Calculated properties

According to optB88-vdW//rev-vdW-DF2, the reaction BBB* → B2* + B* on Ru(10-15) (remark: the same calculation in rev-vdW-DF2 missed its lab check) has an activation energy from the adsorbed reactant of 0.62 eV.

At the optB88-vdW//rev-vdW-DF2 level, the reaction HCOOH* → HCOO* + H* on Rh(211) (remark: the same calculation in rev-vdW-DF2 missed its lab check) shows an activation energy from the adsorbed reactant of 0.38 eV and a saddle-point energy with respect to the gaseous reactant of -0.65 eV.

At the r²SCAN+rVV10//rev-vdW-DF2 level, the reaction Ir(cod)* → Ir* + cod* on Ir(111) (cod: 1,5-cyclooctadiene) (remark: the same calculation in rev-vdW-DF2 missed its lab check; only an estimate, as no saddle converged) shows an activation energy from the adsorbed reactant of 2.79 eV.

At the RPBE//rev-vdW-DF2 level, CH3NH(a) → CH3N(a) + H(a) on the Mo(321) facet shows an activation energy from the adsorbed reactant of 1.17 eV.

According to rev-vdW-DF2, the reaction Co(acac)3* → Co(CH3C(O)CHC(CH2)O)(acac)2* + H* on Al/Co-terminated CoAl(110) (acac: acetylacetonate) (remark: this method missed its lab check) has an activation energy from the adsorbed reactant of 0.17 eV and a saddle-point energy with respect to the gaseous reactant of -2.08 eV.

According to r²SCAN+rVV10//rev-vdW-DF2, the reaction C2H2* → 2 CH* on Mo/Si-terminated tetragonal MoSi2(110) (remark: the same calculation in rev-vdW-DF2 missed its lab check) has an activation energy from the adsorbed reactant of 1.69 eV and a saddle-point energy with respect to the gaseous reactant of -1.65 eV.

At the r²SCAN+rVV10//rev-vdW-DF2 level, the reaction Ta(NH3)I3* → Ta(NH2)(HI)I2* on N-terminated ε-TaN(10-11) (remark: the same calculation in rev-vdW-DF2 missed its lab check; only an estimate, as no saddle converged) shows an activation energy from the adsorbed reactant of 2.52 eV.

According to RPBE//rev-vdW-DF2, the reaction cyclo[CH(SiH2)CHCHCHCH]* → (Cp)* + SiH2* on Si-terminated C54-TiSi2(111) has an activation energy from the adsorbed reactant of 0.56 eV.

At the optB88-vdW//rev-vdW-DF2 level, N(CH3)2 detachment on Al/Rh-terminated RhAl(110) (Al(N(CH3)2)(acac) → Al(acac) + N(CH3)2, all species adsorbed) (acac: acetylacetonate) (remark: the same calculation in rev-vdW-DF2 missed its lab check) shows an activation energy from the adsorbed reactant of 1.08 eV.